DFT results

crystal; symmetry; theory; result
trigonal AgF6YZn; P-31c; DFT (r2SCAN); "electron DOS mass mde 0.56 m₀; effective density of states for electrons at T = 300 K 1e+19 per cm³; energy separation to the next conduction band 1.45 eV; effective hole mass 11 m₀; hole DOS effective mass 24 m₀; NV (300 K) 3e+21 per cm³"
cubic Fe2K9O7; P213; r²SCAN+U; "electron DOS mass mde 0.29 m₀; effective density of states for electrons at T = 300 K 3.9e+18 per cm³; energy distance to the next-lowest conduction band with the same spin orientation 1.14 eV; energy of the opposite-spin conduction band minimum above the CBM 0.37 eV; hole DOS effective mass 20 m₀; NV (300 K) 2.3e+21 per cm³"
monoclinic LaLi3Te6Y2; C2/m; r²SCAN+rVV10; "electron DOS mass mde 1.1 m₀; effective density of states for electrons at T = 300 K 2.9e+19 per cm³; energy separation to the next conduction band 0.33 eV; effective hole mass 0.61 m₀; hole DOS effective mass 1.4 m₀; NV (300 K) 4.2e+19 per cm³"
triclinic CaFeO14P4V; P1; r²SCAN+U; "electron DOS mass mde 20 m₀; effective density of states for electrons at T = 300 K 2.2e+21 per cm³; energy distance to the next-lowest conduction band with the same spin orientation 0.00 eV; energy of the opposite-spin conduction band minimum above the CBM 1.62 eV; effective hole mass 15 m₀; hole DOS effective mass 8.2 m₀"
monoclinic CsMnTe2; C2/m; r²SCAN+rVV10; "electron DOS mass mde 4.9 m₀; effective density of states for electrons at T = 300 K 2.7e+20 per cm³; energy distance to the next-lowest conduction band with the same spin orientation 1.21 eV; effective hole mass 0.72 m₀; hole DOS effective mass 0.98 m₀; NV (300 K) 2.4e+19 per cm³"
monoclinic K4NiO8Pd3; C2/m; r²SCAN+U; "electron DOS mass mde 1.3 m₀; effective density of states for electrons at T = 300 K 3.7e+19 per cm³; energy distance to the next-lowest conduction band with the same spin orientation 0.22 eV; effective hole mass 1.9 m₀; hole DOS effective mass 2.3 m₀; NV (300 K) 8.9e+19 per cm³"
TlAgPuTe3; Cmcm; r²SCAN+rVV10; "electron DOS mass mde 4.0 m₀; effective density of states for electrons at T = 300 K 2e+20 per cm³; energy distance to the next-lowest conduction band with the same spin orientation 0.01 eV; effective hole mass 2.1 m₀; hole DOS effective mass 5.3 m₀; NV (300 K) 3e+20 per cm³"
triclinic F8Hg2Os; P-1; DFT (r2SCAN); "electron DOS mass mde 1.5 m₀; effective density of states for electrons at T = 300 K 4.7e+19 per cm³; energy distance to the next-lowest conduction band with the same spin orientation 0.60 eV; effective hole mass 4.3 m₀; hole DOS effective mass 7.8 m₀; NV (300 K) 5.5e+20 per cm³"
tetragonal Bi2NiRuZr2; I-42d; DFT (r2SCAN); "electron DOS mass mde 1.1 m₀; effective density of states for electrons at T = 300 K 3e+19 per cm³; energy separation to the next conduction band 0.00 eV; effective hole mass 0.65 m₀; hole DOS effective mass 0.60 m₀; NV (300 K) 1.2e+19 per cm³"
MnGeF6; Fm-3m; r²SCAN+U; "electron DOS mass mde 0.56 m₀; effective density of states for electrons at T = 300 K 1e+19 per cm³; energy distance to the next-lowest conduction band with the same spin orientation 1.47 eV; effective hole mass 2.2 m₀; hole DOS effective mass 3.9 m₀; NV (300 K) 1.9e+20 per cm³"
tetragonal AcNb2O7Rb; P4/mmm; DFT (r2SCAN); "electron DOS mass mde 1.6 m₀; effective density of states for electrons at T = 300 K 5.1e+19 per cm³; energy separation to the next conduction band 0.02 eV; effective hole mass 2.2 m₀; hole DOS effective mass 5.2 m₀; NV (300 K) 3e+20 per cm³"
monoclinic Ac4O4Se4Ti; C2/m; DFT (r2SCAN); "electron DOS mass mde 3.9 m₀; effective density of states for electrons at T = 300 K 1.9e+20 per cm³; energy separation to the next conduction band 1.17 eV; effective hole mass 1.7 m₀; hole DOS effective mass 3.8 m₀; NV (300 K) 1.9e+20 per cm³"
rhombohedral Ru4SnZr3; R-3m; DFT (r2SCAN); "electron DOS mass mde 0.90 m₀; effective density of states for electrons at T = 300 K 2.1e+19 per cm³; energy separation to the next conduction band 0.03 eV; effective hole mass 0.21 m₀; hole DOS effective mass 0.64 m₀; NV (300 K) 1.3e+19 per cm³"
orthorhombic Fr2MnSe2; Ibam; r²SCAN+rVV10; "electron DOS mass mde 0.26 m₀; effective density of states for electrons at T = 300 K 3.4e+18 per cm³; energy distance to the next-lowest conduction band with the same spin orientation 0.49 eV; effective hole mass 6.2 m₀; hole DOS effective mass 8.7 m₀; NV (300 K) 6.5e+20 per cm³"
Na2CuSbS3; P21/c; DFT (r2SCAN); "electron DOS mass mde 0.74 m₀; effective density of states for electrons at T = 300 K 1.6e+19 per cm³; energy separation to the next conduction band 0.00 eV; effective hole mass 1.4 m₀; hole DOS effective mass 4.2 m₀; NV (300 K) 2.2e+20 per cm³"
monoclinic Ce2CoK2O6; C2/m; r²SCAN+U; "electron DOS mass mde 16 m₀; effective density of states for electrons at T = 300 K 1.6e+21 per cm³; energy distance to the next-lowest conduction band with the same spin orientation 0.02 eV; energy of the opposite-spin conduction band minimum above the CBM 0.01 eV; effective hole mass 7.5 m₀; hole DOS effective mass 4.3 m₀"